[DFT-r2SCAN] Sc4AsP3 in Cmmm, no. 65: shortest Sc–P distance = 2.65 Å, shortest Sc–As distance = 2.70 Å
[DFT-r2SCAN] LiZnInCl6 in P-31c, no. 163: calculated Eg = 4.18 eV